A surface Co atom (bonded to 9 Co, and to Mo of the adsorbate; 0.1 Å below the adsorbate-free surface's top heavy atom) beside the adsorbed product of the step MoO2Cl* → MoO2* + Cl* (earlier: MoO2Cl2 dissociates at its bond to Cl) on uncovered (0001) face of cobalt (1.19 nm⁻² coverage) was studied in r2SCAN ΔSCF on r2SCAN+rVV10 geometries (remark: its lab check passed, but had no case like this; the product may have lower forms; about the mean of a spin-split line), where its Co 2p3/2 CLS relative to the substrate component equals 0.16 eV, its initial-state contribution to the substrate-referenced cobalt 2p3/2 binding-energy shift equals 0.03 eV and its screening component of the substrate-referenced cobalt 2p3/2 binding-energy shift equals 0.13 eV.
A Co atom (bonded to 7 C) of intact adsorbed CoCp(CO)2 on amorphous Al2O3 with 7.2 F per nm² (coverage 0.90 per nm²) was studied in HSE06 ΔSCF on r2SCAN+rVV10 geometries (remark: not checked against measurements; one small patch, and a learned potential made the glass; the surface is metastable, as it has a lower form; a bond of the surface opens; less sure for a transition metal in a compound), where its core-level Co 2p3/2 binding-energy shift (relative to Co bonded to 7 C in gaseous CoCp(CO)2) equals 0.83 eV.
A surface Co atom (bonded to 7 Si, and to Cl of the adsorbate; 0.5 Å below the adsorbate-free surface's top heavy atom) beside reacted HfCl4 (split into Cl3Hf (on Co and Si) and Cl (on Co and Si)) on uncovered (111) face of CoSi2 with a terminal silicon–cobalt–silicon trilayer (0.91 nm⁻² coverage) was studied in r2SCAN ΔSCF on r2SCAN+rVV10 geometries (remark: its lab check passed, but had no case like this; other products may be lower), where its Co 2p3/2 CLS relative to the substrate component equals -0.27 eV, its initial-state contribution to the substrate-referenced cobalt 2p3/2 binding-energy shift equals -0.08 eV and its screening component of the substrate-referenced cobalt 2p3/2 binding-energy shift equals -0.19 eV.
A Co atom (in C6H5CoO; bonded to 6 C, and to 2 Ir of the surface) of reacted CoCp(CO)2 (split into C6H5CoO (on Ir) and CO (on Ir)) on Ir(111), with a quarter layer of O in fcc hollows (2×2) (coverage 0.98 per nm²) was studied in PBEsol ΔSCF on r2SCAN+rVV10 geometries (remark: not checked against measurements; other products may be lower; less sure for a transition metal in a compound), where its core-level Co 2p3/2 binding-energy shift (relative to Co bonded to 7 C in gaseous CoCp(CO)2, after adding the adsorbate-free surface's work function) equals -1.82 eV.
Within r2SCAN ΔSCF on r2SCAN+rVV10 geometries, a Co atom (bonded to 7 C, and to Hf of the surface) of intact adsorbed CoCp(CO)2 on hydroxylated monoclinic HfO2(-111), with 2.3 terminal OH and 2.3 bridging OH per nm² (coverage 0.76 per nm²) (remark: not checked against measurements; a bond of the surface opens; less sure for a transition metal in a compound) is found to have a core-level Co 2p3/2 binding-energy shift (relative to Co bonded to 7 C in gaseous CoCp(CO)2) of -1.33 eV, an initial-state part of the Co 2p3/2 shift (relative to Co bonded to 7 C in gaseous CoCp(CO)2) of 0.15 eV and a final-state (screening) part of the Co 2p3/2 shift (relative to Co bonded to 7 C in gaseous CoCp(CO)2) of -1.48 eV.
A Co atom (bonded to H and 2 C, and to 2 Si and Ti of the surface) of intact adsorbed CoCp2 on bare C54-TiSi2(001) (coverage 0.64 per nm²) was studied in PBEsol ΔSCF on r2SCAN+rVV10 geometries (remark: not checked against measurements; the thin slab distorts; the surface is metastable, as it has a lower form; partly dissociated, with a bond stretched by over 18%; less sure for a transition metal in a compound), where its core-level Co 2p3/2 binding-energy shift (relative to Co bonded to 7 C in gaseous CoCp(CO)2, after adding the adsorbate-free surface's work function) equals -4.45 eV.